- Ga2Te2Se (space group Cm): vdW-DF2 (remark: doubtful: the cell and its end members may not have kept one structure) energy of mixing ΔE_mix (reference states: Ga2Se3 and Ga2Te3, both in space group C2/m) 17.61 meV/atom